First-principles data

Compound & Symmetry & Case & Theory & Remark & ¹⁴N NQCC [MHz] \\
\hline
monoclinic HfO2 & P21/c & Sn on Hf's site next to interstitial N, charge 0, spin 1/2, about C1 symmetry, nucleus: N with 1 O at 1.32 Å, 1 Sn at 2.09 Å and 2 Hf at 2.25 to 2.41 Å, part of the defect and with the most spin & PBEsol on HSE06 geometries & the sign means little, as η is near 1 & 3.79 \\